Calculated properties

Calculations on tetragonal LaAuZn2Ge (I4mm, No. 107) with HSE06 yield a D(E) averaged from about 0.2 eV below to about 0.2 eV above EF of 0.354 states/eV per atom.